First-principles data

We ran LDA on r2SCAN+rVV10 geometries on a free-standing (210) film of 8 cation layers cut from antipolar orthorhombic (Pbca) HfO2 (indexed on a 10.0 × 5.2 × 5.0 Å cell, with 6 H2O taken up on each face per 73 Å² cell) (remark: the same calculation in r2SCAN+rVV10 missed its lab check) and found that its E_surf (mean of both faces, relative to the crystal and free H2O at 0 K) is -0.72 J/m² and its energy of adsorption on the initially bare film, per H2O (negative when energetically favoured) is -1.955 eV.
When an unsupported (112) nanosheet comprising 8 cationic layers of t-Hf0.5Zr0.5O2 (P42/nmc) (indexed on a 3.6 × 3.6 × 5.2 Å cell, Hf and Zr in alternate planes, with 2 H2O taken up on each face per 37 Å² cell) is calculated with one-shot HSE06 on r2SCAN+rVV10 orbitals and geometries (remark: the same calculation in r2SCAN+rVV10 missed its lab check; it may have no barrier to the lower form; only metastable), the E_surf (mean of both faces, relative to the crystal and free H2O at 0 K) is 0.16 J/m².